NiSi (MnP-type), (110) twin boundary, B on Si site, Si-site substitution at the site of greatest compression, GB area per solute 0.68 nm² / r2SCAN (remark: not checked against measurements) / energy of the segregated solute minus that of the solute on a substitutional site in bulk NiSi: -0.01 eV